DFT results

amorphous Al2O3 with an OH coverage of 7.2 nm⁻², etch step *Al + *OH + HI(g) → *Al-I + H2O(g) (HI turning OH into H2O), 1.11 nm² supercell by RPBE//r2SCAN+rVV10 (remark: not checked against measurements; one patch of a glass that a learned potential made; other bonds change too; the surface is metastable, as it has a lower form) -> ΔE_r from isolated reactants to desorbed products 0.07 eV, reaction energy to the adsorbed products, referenced to the separated reactants, excluding desorption 0.00 eV
vitreous CaMgSi2O6, reaction Mg-O + HF → Mg-F + H-O of one molecule with one Mg-O bond, at one 2 Å bond picked for a low transition state, with the attacked Mg bonded to 5 O, and the leaving O to 1 Si, 2 Mg and 1 Ca at angles of 93°, 113° and 118° to the bond by rev-vdW-DF2 on r2SCAN+rVV10 geometries (remark: the same calculation in r2SCAN+rVV10 missed its lab check on reaction energies; a learned potential made the glass; other bonds change too; the search is unsure in glasses with a metal; the molecule splits at another bond first; the attacked bond doesn't fully break) -> net reaction energy E_rxn (reference: molecule in vacuum and empty glass matrix, negative values favorable) -1.30 eV
reaction AlH2Br* → AlHBr* + H* on Al-terminated D023-ZrAl3(110) by RPBE//rev-vdW-DF2 (remark: this method puts whole depositions too far uphill) -> Δ_rE for separately adsorbed species 0.16 eV
hydroxylated β-Ga2O3(010), with 5.8 terminal OH and 5.8 bridging OH per nm², reaction O-H* + Ga(NMe2)3 → O-Ga(NMe2)2* + HNMe2 (first ligand exchange), 1.37 nm² cell by r2SCAN+rVV10 (remark: not checked against measurements; a surface atom is also pulled from its site; other bonds change too) -> reaction energy after desorption of the gaseous product, relative to the separated reactants -1.75 eV, energy required to desorb the gaseous product 0.18 eV
otherwise clean Ge(001)-2×1, with one Ga atom as the first atom's partner in its dimer, reaction H* + H* → H2(g) (recombinative desorption) at neighbouring atoms of two dimers in one row (Ge-H and Ge-H), 2.56 nm² cell by HSE06-D3(BJ)//r2SCAN+rVV10 (remark: not checked against measurements) -> ΔE_rxn (separated products) 1.20 eV, reaction energy to the adsorbed products, before desorption 1.32 eV
conversion of adsorbed CH3OH to adsorbed CH3O plus adsorbed hydrogen on Ir(211) covered beforehand by 1.6 hfac per nm², 1.82 nm² cell, hfac: hexafluoroacetylacetonate by rev-vdW-DF2 (remark: not checked against measurements) -> Δ_rE for separately adsorbed species -0.32 eV
the reaction Rh(cyclo[CH2CH2CHCHCH2CHCHCH])(EtCp)* → Rh(EtCp)* + cyclo[CH2CH2CHCHCH2CHCHCH]* on Rh(100) by r2SCAN+rVV10//rev-vdW-DF2 (remark: this method puts whole depositions too far uphill; a bond is so stretched that an adsorbate may be little more than its pieces) -> Δ_rE for separately adsorbed species -0.43 eV
NH2/H-terminated AlN(10-10) (one NH2 per surface Al, one H per surface N), reaction N-H* + Ti(NMe2)4 → N-Ti(NMe2)3* + HNMe2 (first ligand exchange), cell area 0.93 nm² by r2SCAN+rVV10 (remark: not checked against measurements; other bonds change too) -> ΔE from infinitely separated reactants to infinitely separated products 0.50 eV, ΔE_rxn from separated reactants to products still adsorbed on the surface -0.35 eV, ΔE_des (gaseous product) 0.84 eV